Computed values

According to r2SCAN meta-GGA, CsCl-type CdSr has a Cd 4d electron count per atom (filled states) of 10 and a mean energy of the filled cadmium 4d states measured from the Fermi level of -8.92 eV. According to r2SCAN meta-GGA, Nb6GaSn in Pm-3 has an average volume per atom of 17.9 Å^3/atom. At the r2SCAN meta-GGA level, HgAg₂GeS₄ in I4̄2m, #121 shows an EFG tensor eigenvalue Vzz for S of 12.3 ×10²¹ V/m², an asymmetry parameter η of the S EFG tensor of 0.71, a S quadrupolar coupling magnitude of 20.7 MHz and a highest zero-field quadrupole resonance frequency of the S nuclei of 11.2 MHz. According to r2SCAN meta-GGA, zinc scandium oxide (ZnSc₂O₄) in Fd3̄m, #227 has an electron effective mass of 0.50 m_0. At the r2SCAN+U level, lithium nickel platinum oxide (LiNiPt₂O₆) in C2/m, #12 shows a magnetic moment of 0.00 μ_B/atom. At the r2SCAN meta-GGA level, sodium magnesium iridium oxide (Na₃Mg₂IrO₆) in C2/m, #12 shows a shortest Ir–O distance of 1.95 Å, a shortest Mg–O distance of 2.08 Å and a shortest Na–O distance of 2.32 Å. According to r2SCAN meta-GGA, Mn₅Al intermetallic in Cmmm, #65 has an elastic stiffness constant C11 of 194 GPa, an elastic stiffness constant C12 of 70.1 GPa, an elastic stiffness constant C13 of -8.4 GPa, an elastic stiffness constant C22 of 114 GPa, an elastic stiffness constant C23 of 74.6 GPa and an elastic stiffness constant C33 of 196 GPa. At the r2SCAN shifted to the HSE06 gap level, Na3Pb2US6 in C2/m shows a refractive index at 589 nm normal to the ab plane of 2.51, a refractive index along the b axis at 589 nm of 2.83 and a refractive index na at 589 nm of 2.85.